Formula; Space group; Theory; Result
beta-LiErO2; -; r²SCAN; "hole effective mass at 3° from [101] 1.0 m_0; mh* along b 1.1 m_0; hole effective mass at 2° from [10−1] 25 m_0"
Gd3BiO4Br4; #38; r2SCAN+rVV10; "mh* along b 1.6 m_0; mh* (∥ a) 2.9 m_0; mh* along c 14 m_0"
AgCoPaO4; #74; r2SCAN+U; "mh* along c 3.0 m_0; mh* along b 8.6 m_0; mh* (∥ a) 9.0 m_0"
K3AgH4; #44; r²SCAN; "mh* along b 2.3 m_0; mh* (∥ a) 2.9 m_0; mh* along c 4.5 m_0"
BaLa2F8; #12; r²SCAN; "hole effective mass at 3° from the normal to the bc plane 4.1 m_0; mh* along b 7.2 m_0; valence-band hole effective mass at an angle of 3° to c 14 m_0"
C14H20O6; #2; r2SCAN+rVV10; "hole effective mass at 7 degrees from the crystallographic a direction 1.7 m_0; hole effective mass at 9° from [111] 11 m_0; hole effective mass at 12° from [01−1] 25 m_0"
Sr2O(CN2); #166; r²SCAN; "mh* (ab plane) 1.8 m_0; mh* along c 1.2 m_0"
C14H7NaO8; #2; r2SCAN+rVV10; "hole effective mass at 7 degrees from the crystallographic a direction 2.9 m_0; hole effective mass at 13° from the normal to the ac plane 16 m_0; hole mass 5° off the ab-plane normal 46 m_0"
KCr3O5; #12; r2SCAN+U; "mh* along b 3.2 m_0; hole mass 11° off the ab-plane normal 4.3 m_0; hole effective mass at 11 degrees from the crystallographic a direction 22 m_0"
Cs4SrSn3Se9; R3; r2SCAN+rVV10; "mh* (ab plane) 7.8 m_0; mh* along c 3.8 m_0"
Cs4Mg3F10; Cmce; r²SCAN; mh* (∥ a) 2.4 m_0
CaZrWO6; #163; r²SCAN; "mh* (ab plane) 4.4 m_0; mh* along c 6.7 m_0"
KGdP2O7·2H2O; P21/c; r²SCAN; "mh* along c 21 m_0; mh* along b 30 m_0"
Na2Sr3Br8; C2/m; r2SCAN+rVV10; "hole effective mass at 18° from the normal to the bc plane 1.4 m_0; valence-band hole effective mass at an angle of 18° to c 6.6 m_0; mh* along b 8.1 m_0"
CsScSe2; #166; r2SCAN+rVV10; "mh* (ab plane) 0.44 m_0; mh* along c 4.5 m_0"
TiSn6F16; C2/c; r2SCAN+rVV10; "out-of-plane hole effective mass (⊥ ab) 2.2 m_0; mh* (∥ a) 3.3 m_0; mh* along b 16 m_0"
RaMn(PO4)2; #12; r2SCAN+U; "mh* along b 1.3 m_0; [10−1] hole mass 3.7 m_0; [101] hole mass 14 m_0"
titanium sesquioxide; #12; r2SCAN+U; "hole effective mass perpendicular to the bc plane 11 m_0; mh* along b 14 m_0; mh* along c 24 m_0"
LiMnBO3; P-6; r2SCAN+U; "mh* (ab plane) 35 m_0; mh* along c 1.5 m_0"
α-Ca3Al2N4; -; r²SCAN; "mh* along b 3.6 m_0; hole effective mass at 9 degrees from the crystallographic a direction 4.2 m_0; hole mass 9° off the ab-plane normal 8.8 m_0"
Ruddlesden–Popper NaSmTiO4; #129; r²SCAN; "mh* (ab plane) 3.6 m_0; mh* along c 27 m_0"
Ba2MgGa2As4; #12; r2SCAN+rVV10; "valence-band hole effective mass at an angle of 6° to c 0.22 m_0; hole effective mass at 6° from the normal to the bc plane 3.3 m_0; mh* along b 4.4 m_0"
C10H16ClNO4; #11; r2SCAN+rVV10; mh* (∥ a) 0.96 m_0
Cs2PbF4; #139; r²SCAN; mh* (ab plane) 0.42 m_0
RbLaGe2Cl8; P-1; r2SCAN+rVV10; "hole effective mass at 9° from [1−10] 1.9 m_0; valence-band hole effective mass at an angle of 6° to c 4.6 m_0; hole effective mass at 15° from [110] 9.6 m_0"
Cs2(OH)At; #11; r2SCAN+rVV10; "mh* along b 0.46 m_0; mh* along c 4.6 m_0"
IrHBr4; #15; r2SCAN+rVV10; "hole effective mass at 11° from [10−1] 1.6 m_0; hole effective mass at 6° from [101] 9.9 m_0; mh* along b 14 m_0"
C12H10MgO5S; #15; r2SCAN+rVV10; "hole effective mass at 8° from the normal to the bc plane 1.5 m_0; mh* along b 5.8 m_0; valence-band hole effective mass at an angle of 8° to c 25 m_0"
Na2YScS4; #10; r²SCAN; "mh* (∥ a) 0.60 m_0; mh* along b 0.65 m_0; out-of-plane hole effective mass (⊥ ab) 4.8 m_0"
Cs4AuI2Cl; #10; r2SCAN+rVV10; "mh* along b 2.5 m_0; hole effective mass at 9° from [10−1] 2.7 m_0; hole effective mass at 8° from [101] 4.8 m_0"
LiCoCl3; #11; r2SCAN+U+rVV10; "valence-band hole effective mass at an angle of 4° to c 2.1 m_0; mh* along b 3.2 m_0; hole effective mass at 4° from the normal to the bc plane 9.1 m_0"
C4H4O4Br2; #15; r2SCAN+rVV10; "hole effective mass at 3 degrees from the crystallographic a direction 2.0 m_0; hole mass 3° off the ab-plane normal 6.4 m_0; mh* along b 15 m_0"